When Au on Si's site in diamond cubic Si in Fd-3m (charge -1) is calculated with r2SCAN (remark: rough, as its electronic state depends on the k-points), the Au off-centering distance d_off is 0.04 Å. When Au_Si in 4H-SiC (4H polytype, hexagonal (h) Si site, charge -1, 2 unpaired electrons) is calculated with r2SCAN, the Au off-centering distance d_off is 0.05 Å. When Au_In in zinc blende InP in F4̄3m (neutral, 2 unpaired electrons) is calculated with r2SCAN, the Au off-centering distance d_off is 0.10 Å.